We ran HSE06+D3 on monoclinic Cl<sub>2</sub>CrO<sub>2</sub> (P2<sub>1</sub>) and found that its shortest distance from O to its first shell of neighbours is 1.550 Å and its longest distance from O to its first shell of neighbours is 1.551 Å.

We ran r2SCAN meta-GGA on rhombohedral CNTiZr (R3m) (-2.4% [1-100] uniaxial strain) and found that its density of states within about 0.2 eV of the Fermi level is 0.292 states/eV per atom, its mean Fermi velocity is 6.825 10⁵ m/s, its energy relative to the unstrained cell is 9.183 meV/atom and its uniaxial stress, positive in tension is -10.91 GPa.

We ran SCAN on rhombohedral CdMgSTe (R3m) and found that its electron effective mass is 0.18 electron masses.

When Cd4ZnSe5 (I-4) (-2.4% biaxial strain in the (001) plane) is calculated with HSE06 hybrid DFT, the calculated smallest direct gap is 1.590 eV, the hole mass (harmonic mean over directions) is 0.268 m_e, the energy relative to the unstrained cell is 5.812 meV/atom and the mean in-plane stress, positive in tension is -1.320 GPa.